[r2SCAN meta-GGA] RhCu6Au2 intermetallic [P6/mmm]: states at Fermi level with spin-orbit coupling = 0.41 per eV per atom